We ran DFT-PBE on trigonal copper(I) gallium oxide (#156) and found that its calculated E<sub>gap</sub> is 0.00 eV. Experiment gives CuGaO2 (delafossite) an optical gap of 3.6 eV (direct absorption edge).

We ran HSE06@PBE on orthorhombic silicon(IV) selenide and found that its calculated E<sub>gap</sub> is 2.60 eV. In experiments on SiSe2 (phase not stated), the band gap is 2.4 eV.